Simulation summary

NiCo5S8 (F-43m) / DFT (r2SCAN) / highest phonon frequency: 404 cm-1 / mean phonon frequency: 265 cm-1 / Debye temperature of the mean phonon frequency: 508 K / widest phonon gap: 0 cm-1 / zero point energy: 49.3 meV/atom / isochoric specific heat at 298 K: 0.495 J/(g K)
LaAuSn (F-43m, cubic) / DFT (r2SCAN) (remark: may be too low, without LO-TO splitting) / highest phonon frequency: 149 cm-1